1. trigonal KO₆PaTe in P3̄1c, no. 163: HSE06 hybrid DFT computed least direct gap 4.53 eV, computed band gap with spin-orbit coupling 4.33 eV, computed least direct gap with spin-orbit coupling 4.46 eV
2. trigonal BaGaIO₆ in P312, no. 149: HSE06 hybrid DFT computed least direct gap 4.53 eV, computed band gap with spin-orbit coupling 4.44 eV, computed least direct gap with spin-orbit coupling 4.52 eV
3. FrAcSe2 in R-3m: r2SCAN+rVV10 computed least direct gap 2.82 eV, computed band gap with spin-orbit coupling 2.53 eV, computed least direct gap with spin-orbit coupling 2.58 eV
4. trigonal CaO₆SnTe in P312, no. 149: HSE06 hybrid DFT computed least direct gap 4.85 eV, computed band gap with spin-orbit coupling 4.58 eV, computed least direct gap with spin-orbit coupling 4.85 eV
5. monoclinic CsNp₂O₇ in P2/m, no. 10: HSE06 hybrid DFT computed least direct gap 2.18 eV
6. monoclinic EuI₆Pa in C2/c, no. 15: r2SCAN+rVV10 computed least direct gap 0.55 eV, computed band gap with spin-orbit coupling 0.26 eV
7. rhombohedral AlF₆RbTl₂ in R3̄m, no. 166: HSE06 hybrid DFT computed least direct gap 5.80 eV, computed band gap with spin-orbit coupling 5.60 eV, computed least direct gap with spin-orbit coupling 5.60 eV
8. TlCdClF2 in P4mm: HSE06 hybrid DFT computed least direct gap 4.54 eV, computed band gap with spin-orbit coupling 3.63 eV, computed least direct gap with spin-orbit coupling 4.40 eV
9. monoclinic ClO₃RbU in P2₁/m, no. 11: HSE06 hybrid DFT computed least direct gap 3.82 eV, computed band gap with spin-orbit coupling 3.23 eV, computed least direct gap with spin-orbit coupling 3.23 eV
10. Sr2DySbO6 in P21/c: HSE06 hybrid DFT (remark: 4f levels left out) computed least direct gap 5.79 eV, computed band gap with spin-orbit coupling 5.70 eV, computed least direct gap with spin-orbit coupling 5.79 eV
11. Pt2As2O7 in Fd-3m: HSE06 hybrid DFT computed least direct gap 2.27 eV, computed band gap with spin-orbit coupling 1.89 eV, computed least direct gap with spin-orbit coupling 2.29 eV
12. rhombohedral I₆MnNa₂Sn in R3, no. 146: HSE06 hybrid DFT computed least direct gap 2.99 eV, computed band gap with spin-orbit coupling 2.80 eV
13. tetragonal CaLi₂S₄Si in I4̄2m, no. 121: HSE06 hybrid DFT computed least direct gap 3.71 eV, computed band gap with spin-orbit coupling 3.70 eV
14. monoclinic AlS₂Tl in C2/c, no. 15: HSE06 hybrid DFT computed least direct gap 2.61 eV, computed band gap with spin-orbit coupling 2.31 eV, computed least direct gap with spin-orbit coupling 2.39 eV
15. trigonal F₂O₆P₂Sn in P3̄, no. 147: HSE06 hybrid DFT computed least direct gap 6.89 eV, computed band gap with spin-orbit coupling 6.64 eV, computed least direct gap with spin-orbit coupling 6.89 eV
16. monoclinic AgH₃NaRb in P2₁/m, no. 11: r2SCAN meta-GGA computed least direct gap 3.08 eV